DFT results

Calculations on the gas-phase Co(CH$_{2}$CHCH$_{2}$)(CO)$_{3}$ + SiHCl$_{3}$ silylation product complex before separation into Co(SiCl$_{3}$)(CO)$_{3}$ and CH$_{3}$CHCH$_{2}$ (multiplicity: singlet) with ωB97M-V//ωB97X-D3(BJ) (remark: not checked against measurements) yield an enthalpy minus the summed enthalpies of the isolated reactants, all at 298 K of -87.9 kJ mol⁻¹. With r2SCAN-D4//ωB97X-D3(BJ), we obtain for the gas-phase protolysis Rh(hfac)(CO)2 + (CH3)2NNH2 → Rh(CH3N(CH3)NH)(CO)2 + Hhfac (Hhfac: hexafluoroacetylacetone (enol), hfac: hexafluoroacetylacetonate) (remark: the same calculation in ωB97M-V missed its lab check on activation energies; a lower saddle may exist; one step's saddle wasn't found in DFT) a 298 K enthalpy of the transition structure for elementary step 1 of 2 on the singlet PES relative to infinitely separated reactants of 35.4 kJ mol⁻¹. With r2SCAN, we obtain for a Ga atom (bonded to 4 O; 3.63 Å from the defect) at an O vacancy with one H 2.3 Å away (charge -1; as H on metal; the missing O was bonded to 1 In and 2 Ga; the metals nearest to the vacant site are Ga at 1.5 Å, Zn at 1.6 Å, Zn at 2.3 Å, Ga at 2.5 Å and Ga at 3.0 Å) in non-crystalline InGaZnO$_{4}$ (remark: not checked against measurements; a learned potential made the glass; metals trap two of the electrons, and in HSE06 such forms are almost never as stable as charge +1; without the cell's charged background, about 0.2 eV higher per unit of positive charge; with the core hole its sign may differ) a Ga 1s binding energy shift without final-state effects, relative to the Ga average in the defect-free film of 0.42 eV and a Ga 1s BE shift (initial state only, same atom, defective minus pristine) of 0.27 eV. Calculations on the reaction SiH2I2* → SiH2I* + I* on Si-terminated TaSi2(10-12) precovered with 7.9 Br per nm² (1.53 nm² cell) with RPBE//rev-vdW-DF2 (remark: the layer has a lower arrangement that the search missed; the surface itself rearranges; the layer rearranges into a higher form than its reference, and a lower one may exist; may include a further rebuilding of the surface; only an estimate, as no saddle converged) yield a transition-state level on the energy profile, with the gas-phase reactant as zero of 4.00 eV. Calculations on the reaction O-H* + Si2Cl6 → O-Si(SiCl3)Cl2* + HCl (first ligand exchange; SiCl3 = trichlorosilyl) on amorphous HfO2 with 6.7 OH per nm² (1.19 nm² cell) with HSE06-D3(BJ)//r2SCAN+rVV10 (remark: one patch of a glass that a learned potential made) yield a calculated electronic gap of the thin slab model with its surface states prior to the reaction step of 5.28 eV, a position of the slab's highest filled level on the vacuum scale prior to the reaction step of -6.39 eV and a position of the initial slab's lowest empty electronic state relative to E$_{vac}$ of -1.11 eV. With PBEsol ΔSCF on r2SCAN+rVV10 geometries, we obtain for a surface O atom (bonded to H and 3 Y; 0.7 Å below the adsorbate-free surface's top heavy atom) beside reacted acetylacetone (enol) (split into C5H7O2 (on Y) and H (on O)) on bixbyite-phase Y$_{2}$O$_{3}$(111) after hydroxylation, with 3.1 OH/nm² in bridging positions (adsorption density 0.52 nm⁻²) (remark: its lab check passed, but had no case like this; other products may be lower) a BE(O 1s) relative to E$_{vac}$ of the surface prior to adsorption (single-line experimental calibration) of 535.62 eV and an O 1s binding energy shift relative to the substrate peak of 2.47 eV. Calculations on an O vacancy near the interface of SiO2 on Si(001) (model 2) (5.2 Å into the amorphous SiO2 from interface 1) with r2SCAN (remark: one site in one model; a metastable level in HSE06; the same calculation in HSE06 missed its lab check) yield a +2/+1 trap level above the silicon valence band edge of 0.18 eV. With rev-vdW-DF2, we obtain for the elementary step Al(CH$_{3}$CH(CH$_{2}$)CH$_{3}$)3Cl* + RuCl(CO)$_{3}$* → Al(CH$_{3}$CH(CH$_{2}$)CH$_{3}$)2Cl* + Ru(CH$_{3}$CH(CH$_{2}$)CH$_{3}$)Cl(CO)$_{3}$* on the mixed Al/Ru termination of RuAl(110) (remark: this method missed its lab check; a much lower path may exist) an activation barrier from reactants adsorbed at infinite separation of 1.93 eV. Calculations on Nb-site Pd in diniobium nitride (P$\bar{3}$1m, No. 162) (chemical potentials bounded by the elemental phases or spontaneous vacancy formation, competing compounds not considered) with optB86b-vdW on r2SCAN geometries (remark: not checked against measurements) yield a solution energy of Pd under Nb-rich conditions, relative to bulk Pd of 2.32 eV and a solution energy of Pd under N-rich conditions, relative to bulk Pd of 0.75 eV. With HSE06, we obtain for Li on Ga's site next to Sn on Ga's site in beta-Ga2O3 (C2/m) (charge +1, spin 1, on the Ga site with 4 O at a mean 1.84 Å and the Ga site with 6 O at a mean 2.00 Å, about Cs symmetry, nucleus: Ga with 4 O at 1.82 to 1.86 Å, 3.3 Å from the atom with the most spin) (remark: the isotropic part lacks core polarization) an isotropic hyperfine parameter a(⁶⁹Ga) of -14.8 MHz and an axial hyperfine coupling constant b of ⁶⁹Ga (with A∥ = a + 2b) of 0.39 MHz. Calculations on one N2 molecule on free-standing graphene with a divacancy whose 4 rim atoms are replaced by N with rev-vdW-DF2 on r2SCAN+rVV10 geometries (remark: r2SCAN+rVV10 missed its lab check on the few such cases measured; one such state, which may not be the lowest) yield a dissociative adsorption energy E$_{ads}$,diss, referenced to the gas-phase molecule of 4.35 eV. Calculations on BAs (F-43m) (under a constant hydrostatic pressure of 8 GPa, in shear on (111) along [11-2], other stresses relaxed, stress and strain counted from the hydrostatic state) with r2SCAN (remark: on a coarse k-mesh that may miss the band edges) yield an E$_{g}$ at σ$_{max}$(r2SCAN) of 0.00 eV. Calculations on the reaction SiH(NMe2)3 → SiH(NMe2)2* + NMe2* (dissociative adsorption) on bare ($\bar{1}$11) surface of monoclinic ZrO$_{2}$ (A$_{cell}$ = 1.33 nm²) with HSE06-D3(BJ)//r2SCAN+rVV10 yield a calculated electronic gap of the thin slab model with its surface states prior to the reaction step of 5.25 eV, a position of the slab's highest filled level on the vacuum scale prior to the reaction step of -7.57 eV, a position of the initial slab's lowest empty electronic state relative to E$_{vac}$ of -2.32 eV and a calculated HOMO–LUMO gap of the thin slab with adsorbed reaction products (including surface states) of 3.42 eV. With optB88-vdW//rev-vdW-DF2, we obtain for the reaction Al(C$_{2}$H$_{5}$)$_{3}$* → Al(C$_{2}$H$_{5}$)$_{2}$* + C$_{2}$H$_{5}$* on Al/Ni-terminated NiAl(110) precovered with 2.4 acac per nm² (1.64 nm² cell, acac: acetylacetonate) (remark: the same calculation in rev-vdW-DF2 missed its lab check on clean surfaces' barriers) an intrinsic activation energy of the surface step, from the adsorbed reactant of 0.78 eV and a transition-state level on the energy profile, with the gas-phase reactant as zero of 0.03 eV. Calculations on Hf-site Mn in hafnon (hafnium silicate) (charge 0, spin 3/2, about C2v symmetry, nucleus: O with 1 Si at 1.60 Å and 1 Hf at 2.00 Å, 2.81 Å from the atom with the most spin, mean of 2 alike) with r2SCAN on HSE06 geometries yield an eQV_zz/h at the ¹⁷O nucleus of -3.28 MHz and a Voronoi spin population of the atom of 0.016 electrons. With harmonic transition-state theory on rev-vdW-DF2, we obtain for the reaction Hf(N(CH3)2)3(Cp)* + H* → Hf(N(CH3)2)2(Cp)* + HN(CH3)2* on Si-terminated HfSi(210) (axes b < c < a) (remark: this method missed its lab check on barriers; only an estimate, as no saddle converged) a log10 of the forward rate constant in site⁻¹ s⁻¹ at 200 °C and unit coverages of -5.6, a log10 of the forward rate constant in site⁻¹ s⁻¹ at 300 °C and unit coverages of -2.5, a log10 of the forward rate constant in site⁻¹ s⁻¹ at 400 °C and unit coverages of -0.4 and a log10 of the backward rate constant in site⁻¹ s⁻¹ at 300 °C and unit coverages of -17.1.